DFT results

hexagonal ScNb₃O₆ (space group P6₃22) | r²SCAN | volume 11.9 Å³/atom